LDA on r²SCAN+rVV10 geometries predicts that a substrate-free ZrO₂ film with a thickness of 8 cation layers, cut parallel to the (011) plane of the polar Pca21 crystal (polar c axis, coverage of 5 H₂O per 38 Å² on each face) (remark: not checked against measurements) has a total energy of the corresponding bulk phase relative to the bulk m-phase (P21/c) of 40.1 meV per cation.
LDA on r²SCAN+rVV10 geometries predicts that a freestanding HfO₂ membrane with (001) faces and 6 cation layers, derived from the tetragonal P42/nmc polymorph (indexed with a = 3.6 Å, b = 3.6 Å, c = 5.2 Å, coverage of 2 H₂O per 25 Å² on each surface) (remark: not checked against measurements) has a total energy of the corresponding bulk phase relative to the bulk m-phase (P21/c) of 114.6 meV per cation.
one-shot HSE06 on r²SCAN+rVV10 orbitals and geometries predicts that a substrate-free Hf₀.₅Zr₀.₅O₂ film with a thickness of 6 cation layers, cut parallel to the (001) plane of the polar Pca21 crystal (each surface takes up 2 HCl per 26 Å² cell, polar direction c, Hf and Zr ordered in alternate layers, face polarities refer to the film as cut) (remark: not checked against measurements) has a total energy of the corresponding bulk phase relative to the bulk m-phase (P21/c) of 66.7 meV per cation.